Calculated properties

tetragonal RhPd6Au in #123; r2SCAN meta-GGA; C_abs/V of a small sphere in water (400–700 nm): 14 μm²/μm³; C_abs/V of a small sphere in water (700–1350 nm): 2.8 μm²/μm³